Simulation summary

Crystal & Symmetry & Case & Theory & Remark & Result \\
\hline
LuMoO$_{4}$Br & P$\bar{1}$ & (0 1 0) facet, top layer OBr, then LuO, from the bulk band edges & hybrid DFT (HSE06) & - & ionization energy 7.27 eV \\
Ga$_{2}$GeO$_{5}$ & Cmcm & F$_{O}$ center, 8f site at (0, 0.31, 0.59) & r²SCAN with HSE06 band edges & - & transition level ε(1+/0) measured from the VBM 4.53 eV; transition level ε(1+/0) measured down from the CBM 0.02 eV \\
Tm(OH)$_{2}$Cl & P2$_{1}$/m & (0 0 1) facet, top layer Cl, then H & r²SCAN+rVV10 & - & surface formation energy 0.41 J m-2 \\
KBi$_{2}$CuS$_{4}$ & Cmc2$_{1}$ & (1 3 0) facet, top layer Cu, then K, from the bulk band edges & hybrid DFT (HSE06) & - & ionization energy 4.84 eV \\
Li3BS3 & Pnma & Be on B's site, in the growth that favours it most & r²SCAN with HSE06 band edges & - & E$_{form}$ at the VBM (q = +1) 0.81 eV; E$_{form}$ at the VBM (q = 0) 1.18 eV; E$_{form}$ at the VBM (q = -1) 2.53 eV \\
beta-Al2TiO5 & Cmcm & Mg on Al's site, in the growth that favours it most & r²SCAN with HSE06 band edges & - & energy of defect formation with the Fermi level at the gap centre 0.72 eV \\
LaAs$_{2}$ & P2$_{1}$/c & (1 0 2) facet, top layer LaAs$_{2}$, then LaAs$_{2}$, from the bulk band edges & hybrid DFT (HSE06) & - & electron affinity χ 3.22 eV \\
Na$_{4}$MgTeO$_{6}$ & C2 & Li$_{Mg}$ center, in the growth limit that most favours this defect & r²SCAN with HSE06 band edges & further charges may be stable & E$_{form}$ at the VBM (q = +1) 1.19 eV; E$_{form}$ at the VBM (q = 0) 0.78 eV; E$_{form}$ at the VBM (q = -1) 2.65 eV \\
Sr$_{3}$GeN$_{3}$ & R$\bar{3}$ & (10$\bar{1}$1) facet, top layer Sr, then N & DFT (r2SCAN) & - & outward displacement of the outermost Sr atoms relative to the slab centre -0.11 angstrom \\
EuSi$_{2}$ & I4$_{1}$/amd & (0 0 1) facet, top layer half a plane of Eu, then Si & DFT (r2SCAN) & - & direction-averaged surface stress (tensile positive) 2.8 N/m \\
In2Si2O7 & C2/m & P on Si's site & DD-RSH-CAM & - & transition level ε(1+/0) measured from the VBM 6.45 eV; transition level ε(1+/0) measured down from the CBM 0.07 eV \\
Sr$_{2}$MgSb$_{2}$ & Cmc2$_{1}$ & O$_{Sb}$ center, 4a (0, 0.17, 0.74) & r²SCAN+rVV10 with HSE06 band edges & - & PL band width W(300 K) for hole capture by the 0 state 0.36 eV \\
Rb$_{2}$PdF$_{6}$ & Fm$\bar{3}$m & F$_{i}$ center & r²SCAN with HSE06 band edges & - & zero-phonon line energy E$_{ZPL}$ for capture of a hole by the defect with charge -1 2.89 eV; relaxation energy for hole capture in charge state -1 0.64 eV; emission peak energy for radiative hole capture in charge state -1 2.25 eV; PL band width W(300 K) for hole capture by the -1 state 0.45 eV \\
NdNiAl & P$\bar{6}$2m & (11$\bar{2}$0) facet, top layer Al, then 2 Nd & DFT (r2SCAN) & - & WF 2.90 eV \\
(110)-oriented C2H7N4NaO2 surface & Pnma & H (out of H4N4) termination above H (out of NaCHO2), C (out of CHN2), a half layer of H, HN2 (out of CHN2), NaCO2 (out of NaCHO2), H, H3N4 (out of H4N4) and H & r²SCAN+rVV10 & - & surface formation energy 0.30 J m-2 \\
Sr$_{2}$Co(BO$_{3}$)$_{2}$ & C2/m & - & r²SCAN+U & - & calculated minimum direct band gap 3.54 eV \\